Task: estimate the ωB97M-V//ωB97X-D3(BJ) result for gaseous RuOBr (name: bromooxoruthenium) (remark: a ground state's spin is unsure; lacks the spin-orbit correction).
Answer: contribution of ruthenium 4d atomic orbitals to the molecular orbital that loses an electron on vertical ionization 43 %, contribution of oxygen 2p atomic orbitals to the molecular orbital that loses an electron on vertical ionization 25 %, contribution of ruthenium 5s atomic orbitals to the molecular orbital that loses an electron on vertical ionization 21 %, contribution of bromine 4p atomic orbitals to the molecular orbital that loses an electron on vertical ionization 7 %, hole-orbital weight outside the occupied free-atom shells (vertical ionization) 5 % and √⟨r²⟩ of the orbital emptied upon vertical ionization 1.5 angstrom

Q: What does ωB97M-V//ωB97X-D3(BJ) give for gaseous Ru(CO)3(PF3) (name: tricarbonyl(trifluorophosphine)ruthenium)?
A: The contribution of ruthenium 4d atomic orbitals to the molecular orbital that loses an electron on vertical ionization is 61 %, the contribution of carbon 2p atomic orbitals to the molecular orbital that loses an electron on vertical ionization is 12 %, the contribution of oxygen 2p atomic orbitals to the molecular orbital that loses an electron on vertical ionization is 9 %, the contribution of phosphorus 3p atomic orbitals to the molecular orbital that loses an electron on vertical ionization is 5 %, the contribution of phosphorus 3s atomic orbitals to the molecular orbital that loses an electron on vertical ionization is 4 % and the √⟨r²⟩ of the orbital emptied upon vertical ionization is 1.7 angstrom.

Q: What does ωB97M-V//ωB97X-D3(BJ) give for gaseous RuHF2 (name: difluorohydridoruthenium)?
A: The contribution of ruthenium 4d atomic orbitals to the molecular orbital that loses an electron on vertical ionization is 99 % and the √⟨r²⟩ of the orbital emptied upon vertical ionization is 1.0 angstrom.

Task: estimate the ωB97M-V//ωB97X-D3(BJ) result for gaseous Ru(OAc) (name: (acetato)ruthenium).
Answer: contribution of ruthenium 4d atomic orbitals to the molecular orbital that loses an electron on vertical ionization 96 % and √⟨r²⟩ of the orbital emptied upon vertical ionization 1.1 angstrom

Task: estimate the ωB97M-V//ωB97X-D3(BJ) result for gaseous Ru(chd) (name: (1,3-cyclohexadiene)ruthenium).
Answer: contribution of ruthenium 4d atomic orbitals to the molecular orbital that loses an electron on vertical ionization 93 % and √⟨r²⟩ of the orbital emptied upon vertical ionization 1.2 angstrom

Q: What does ωB97M-V//ωB97X-D3(BJ) give for gaseous Ru(CO) (name: carbonylruthenium)?
A: The contribution of ruthenium 4d atomic orbitals to the molecular orbital that loses an electron on vertical ionization is 100 % and the √⟨r²⟩ of the orbital emptied upon vertical ionization is 1.1 angstrom.

Q: What does ωB97M-V//ωB97X-D3(BJ) give for gaseous Ru(O)H (name: hydridooxoruthenium)?
A: The contribution of ruthenium 4d atomic orbitals to the molecular orbital that loses an electron on vertical ionization is 46 %, the contribution of oxygen 2p atomic orbitals to the molecular orbital that loses an electron on vertical ionization is 24 %, the contribution of ruthenium 5s atomic orbitals to the molecular orbital that loses an electron on vertical ionization is 24 %, the hole-orbital weight outside the occupied free-atom shells (vertical ionization) is 4 % and the √⟨r²⟩ of the orbital emptied upon vertical ionization is 1.4 angstrom.

Task: estimate the ωB97M-V//ωB97X-D3(BJ) result for gaseous Ru(CO)2(PMe3) (name: dicarbonyl(trimethylphosphine)ruthenium).
Answer: contribution of ruthenium 4d atomic orbitals to the molecular orbital that loses an electron on vertical ionization 80 %, contribution of ruthenium 5s atomic orbitals to the molecular orbital that loses an electron on vertical ionization 16 % and √⟨r²⟩ of the orbital emptied upon vertical ionization 1.3 angstrom

Q: What does ωB97M-V//ωB97X-D3(BJ) give for gaseous RuH(PF3) (name: hydrido(trifluorophosphine)ruthenium)?
A: The contribution of ruthenium 4d atomic orbitals to the molecular orbital that loses an electron on vertical ionization is 100 % and the √⟨r²⟩ of the orbital emptied upon vertical ionization is 1.1 angstrom.

Task: estimate the ωB97M-V//ωB97X-D3(BJ) result for gaseous RuHCl3 (name: trichlorohydridoruthenium) (remark: a ground state's spin is unsure).
Answer: contribution of ruthenium 4d atomic orbitals to the molecular orbital that loses an electron on vertical ionization 66 %, contribution of chlorine 3p atomic orbitals to the molecular orbital that loses an electron on vertical ionization 33 % and √⟨r²⟩ of the orbital emptied upon vertical ionization 1.6 angstrom

Task: estimate the ωB97M-V//ωB97X-D3(BJ) result for gaseous Ru(C2H4)(CO)3 (name: tricarbonyl(ethylene)ruthenium).
Answer: contribution of ruthenium 4d atomic orbitals to the molecular orbital that loses an electron on vertical ionization 52 %, contribution of carbon 2p atomic orbitals to the molecular orbital that loses an electron on vertical ionization 26 %, contribution of oxygen 2p atomic orbitals to the molecular orbital that loses an electron on vertical ionization 11 %, contribution of carbon 2s atomic orbitals to the molecular orbital that loses an electron on vertical ionization 7 % and √⟨r²⟩ of the orbital emptied upon vertical ionization 1.8 angstrom

Task: estimate the ωB97M-V//ωB97X-D3(BJ) result for gaseous Ru(EtCp)(CO) (name: carbonyl(ethylcyclopentadienyl)ruthenium).
Answer: contribution of ruthenium 4d atomic orbitals to the molecular orbital that loses an electron on vertical ionization 52 %, contribution of carbon 2p atomic orbitals to the molecular orbital that loses an electron on vertical ionization 41 %, contribution of oxygen 2p atomic orbitals to the molecular orbital that loses an electron on vertical ionization 4 % and √⟨r²⟩ of the orbital emptied upon vertical ionization 1.8 angstrom

Q: What does ωB97M-V//ωB97X-D3(BJ) give for gaseous Ru(CO)4(PMe3) (name: tetracarbonyl(trimethylphosphine)ruthenium)?
A: The contribution of ruthenium 4d atomic orbitals to the molecular orbital that loses an electron on vertical ionization is 48 %, the contribution of carbon 2p atomic orbitals to the molecular orbital that loses an electron on vertical ionization is 21 %, the contribution of oxygen 2p atomic orbitals to the molecular orbital that loses an electron on vertical ionization is 16 %, the contribution of carbon 2s atomic orbitals to the molecular orbital that loses an electron on vertical ionization is 10 %, the hole-orbital weight outside the occupied free-atom shells (vertical ionization) is 5 % and the √⟨r²⟩ of the orbital emptied upon vertical ionization is 1.8 angstrom.

Task: estimate the ωB97M-V//ωB97X-D3(BJ) result for gaseous Ru(EtCp)(CO)2 (name: dicarbonyl(ethylcyclopentadienyl)ruthenium).
Answer: contribution of ruthenium 4d atomic orbitals to the molecular orbital that loses an electron on vertical ionization 42 %, contribution of carbon 2p atomic orbitals to the molecular orbital that loses an electron on vertical ionization 40 %, contribution of ruthenium 5s atomic orbitals to the molecular orbital that loses an electron on vertical ionization 7 %, contribution of oxygen 2p atomic orbitals to the molecular orbital that loses an electron on vertical ionization 7 % and √⟨r²⟩ of the orbital emptied upon vertical ionization 1.9 angstrom

Task: estimate the ωB97M-V//ωB97X-D3(BJ) result for gaseous Ru(CO)3(thf) (name: tricarbonyl(tetrahydrofuran)ruthenium).
Answer: contribution of ruthenium 4d atomic orbitals to the molecular orbital that loses an electron on vertical ionization 76 %, contribution of ruthenium 5s atomic orbitals to the molecular orbital that loses an electron on vertical ionization 8 %, contribution of carbon 2p atomic orbitals to the molecular orbital that loses an electron on vertical ionization 7 %, contribution of oxygen 2p atomic orbitals to the molecular orbital that loses an electron on vertical ionization 6 % and √⟨r²⟩ of the orbital emptied upon vertical ionization 1.4 angstrom

Q: What does ωB97M-V//ωB97X-D3(BJ) give for gaseous RuCl3(OH) (name: trichloro(hydroxo)ruthenium)?
A: The contribution of ruthenium 4d atomic orbitals to the molecular orbital that loses an electron on vertical ionization is 58 %, the contribution of chlorine 3p atomic orbitals to the molecular orbital that loses an electron on vertical ionization is 38 % and the √⟨r²⟩ of the orbital emptied upon vertical ionization is 1.7 angstrom.